Al2C2Hg [P-3m1, #164]; PET-OMat-S (machine-learned potential); E_form: 0.49 eV atom⁻¹